DFT results

We ran r2SCAN+rVV10 on one H2O molecule in Al2SiO5 in the amorphous state (at one cell's bottleneck, in a ring of 5 Al, 3 Si and 8 O atoms, centred 1.45 Å from the nearest atom of the undisturbed glass, closest contact H to O 1.65 Å, at the transition state) (remark: a learned potential made the glass; bonds of the glass change; for the intact gas, which may also react with the glass; one of the path's saddles is unconfirmed, so the barrier may be too low; a lower path may be missing) and found that its total Bader charge of the molecule is -0.06 e, its max. bond length (molecule) is 0.995 angstrom, its displacement of the most displaced atom of the amorphous host is 1.44 angstrom and its glass strain energy is 2.72 eV.
When interstitial O2 in an amorphous In–Ga–Zn oxide with atomic ratio In:Ga:Zn = 3:1:1 (mean over sites next to voids) is calculated with DD-PBE0 (remark: a learned potential made the glass; not checked against measurements, and a related check on crystals missed), the effective correlation energy U_eff is 0.22 eV.
We ran r2SCAN+rVV10 on charge-compensated Nd-doped tetragonal ZrO2 (P42/nmc) with Nd on 6.25% of cation sites and vacancies on 1.56% of O sites (εxx = εyy = -2% referred to the polar phase's (111) plane, this phase's own lowest-energy orientation, one SQS realization, Zr30Nd2O63) (remark: the tetragonal cell is distorted, and is tetragonal only on average) and found that its theoretical density is 6.203 g/cm³ and its effective polar vibrational mode frequency is 206 cm^-1.
When the reaction H2* → 2 H* on Al-terminated Al3Ti(110) precovered with 21.4 H per nm² (supercell area of 1.4 nm²) is calculated with optB88-vdW//rev-vdW-DF2 (remark: not checked against measurements; the surface itself rearranges), the ΔrE for separately adsorbed species is 0.22 eV.
We ran PBEsol on r2SCAN geometries on the molybdenum recoil atom in MoS2 (2H polytype, 6-fold S-coordinated, 150-atom supercell at 0 K, r2SCAN+rVV10 lattice constants, recoil ~3° off a bond axis, pointing away from that neighbour, 42° from the nearest bond direction, 47° from the c axis, impact parameter 1.3 Å to the S atom 3.8 Å ahead, single trajectory at a 27.1 eV recoil) (remark: not checked against measurements) and found that its trajectory's peak potential energy above that of the defect-free crystal is 19.12 eV.
When a free-standing Hf0.5Zr0.5O2 slab (parent phase: polar orthorhombic Pca21, orientation: (011), cation layers: 6) (polar axis: c, ordering: alternate Hf and Zr planes, cell area: 37 Å², adsorbed per face: 3 H2O/cell, positive-to-negative face transfer: 1 H⁺/cell) is calculated with LDA on r2SCAN+rVV10 geometries (remark: not checked against measurements; the bare film is only metastable), the total adsorption energy E_ads of H2O per cell, referenced to the clean film (negative = exothermic) is -11.690 eV.
We ran r2SCAN+rVV10 on the reaction H2O(g) → O(surface) + H2(g) on initially bare NiSi(010), in the setting Pnma, whose b is the shortest axis, after adsorbing 28.3 O per nm² (1.13 nm² cell) (remark: not checked against measurements; a rebuilt layer, which a real surface needn't reach; r2SCAN+rVV10's magnetism here may be an artefact; the starting surface has a lower form) and found that its ΔEr averaged over coverage from 0 to this value is -1.52 eV.
We ran r²SCAN on an added N atom (bonded to 3 Pt at 1.96 to 1.98 Å and 1 Hf at 2.22 Å; 0.9 Å outside the electrode's outer plane) at interstitial N (0.9 Å outside the electrode's outer plane) in a stack of pair of Pt(111) electrodes separated by amorphous HfO2 (remark: one small model of the interface; the stack has a lower, rebuilt form) and found that its Bader partial charge q of nitrogen (ground state) is -0.94 e.